First-principles data

* AlV3 [P4/mmm]: MACE-MPA-0 (machine-learned potential) K0 151 GPa
* NiTe (nickel(II) telluride) [I4/m]: SevenNet-l3i5 (machine-learned potential) K0 77 GPa [measured: NiTe (P63/mmc): bulk modulus 103 GPa]
* Ni4Zr2HfAs4 [Pm]: SevenNet-l3i5 (machine-learned potential) K0 129 GPa
* Cd2AsN3 [Cmc21]: MACE-MPA-0 (machine-learned potential) K0 105 GPa
* Ga3In3P2As4 [P3m1]: r2SCAN meta-GGA K0 67 GPa
* NbTaCr2C4 [P2/m]: HSE06 hybrid DFT K0 270 GPa
* GeSi4C5 [Cm]: GFN1-xTB (tight binding) K0 197 GPa
* Sc3Y3C2 [C2/m], C2/m site ordering, fraction of unlike pairs = 61%: DFT (PBEsol) K0 64 GPa
* La2MnC2 [I4/mmm]: MACE-MPA-0 (machine-learned potential) K0 76 GPa
* B2Al2P3Sb [Cm]: MACE-MPA-0+D3(BJ) (machine-learned potential) K0 92 GPa
* CrAs2 (chromium diarsenide) [P-6m2]: DFT-LDA K0 118 GPa
* CrTlF6 [R-3]: SevenNet-0 (machine-learned potential) K0 15 GPa
* Cu3NiPt2 [C2/m]: EAM (force field) K0 176 GPa
* Pb2Rb2PAs [P3m1]: DFT (PBEsol) K0 24 GPa
* RuPt5 [Cmmm]: PET-OMat-S (machine-learned potential) K0 240 GPa
* PdPt2Si2 [P4/mbm]: PET-OMat-S (machine-learned potential) K0 185 GPa
* AuPdV2S4 [P312]: PET-MAD-S 1.6 (machine-learned potential) K0 116 GPa
* Ni2TiZrSi2 [R3m], constrained to the ZrTiPt2Si2 lattice: HSE06 hybrid DFT K0 75 GPa
* InAl3SbAs3 [P3m1], on the lattice of GaAl3SbAs3: PET-OMat-S (machine-learned potential) K0 71 GPa
* Hg2GeSiP4 [I-4]: PET-OMAD-S+D3(BJ) (machine-learned potential) K0 86 GPa
* Mn2GeIn [P4/mmm]: DFT (PBEsol) K0 134 GPa
* Ga3Ag4MgCa2 [P-4m2]: PET-MAD-S 1.6 (machine-learned potential) K0 61 GPa
* Ni4AlPt3 [Pmm2]: MACE-MPA-0 (machine-learned potential) K0 211 GPa
* NbNi2Sn [Fm-3m]: DFT-LDA K0 206 GPa
* MoWLu2 [P4mm]: MACE-MPA-0 (machine-learned potential) K0 96 GPa
* Mo5NbTi [Fmm2]: MACE-MPA-0 (machine-learned potential) K0 251 GPa
* PdCo5Ti6 [Immm]: MACE-MPA-0 (machine-learned potential) K0 157 GPa
* In4PdIrBa2 [Amm2]: PET-OMat-S (machine-learned potential) K0 43 GPa
* InAgLi2 [F-43m]: DFT (PBEsol) K0 51 GPa
* Al3Fe4Ge [P4/mmm]: DFT (PBEsol) K0 199 GPa
* LuNaTe2 [P63/mmc]: HSE06 hybrid DFT K0 32 GPa
* BiInNa2Br6 [R3]: MACE-MPA-0 (machine-learned potential) K0 15 GPa